Simulation summary

Calculations on the elementary step cyclo[CH(CH₃)CH₂CH₂CH₂CH₂CH₂]* → cyclo[C(CH₃)CH₂CH₂CH₂CH₂CH₂]* + H* on the Mo(110) surface with harmonic transition-state theory on r²SCAN+rVV10//rev-vdW-DF2 (remark: the same calculation in rev-vdW-DF2 missed its lab check on barriers) yield a log10 of the forward rate constant in s⁻¹ at 200 °C of 4.1, a log10 of the forward rate constant in s⁻¹ at 300 °C of 5.5, a log10 of the forward rate constant in s⁻¹ at 400 °C of 6.6, a log10 k_b (s⁻¹ per site, unit coverages) at 300 °C of 3.5 and a log10 of the reactive sticking coefficient at 300 °C of -3.0.

With r²SCAN-D4//ωB97X-D3(BJ), we obtain for gaseous GeClI (name: chloroiodogermylene) (remark: not checked against measurements) an ionization energy (adiabatic) of 9.30 eV and an adiabatic EA of 1.75 eV.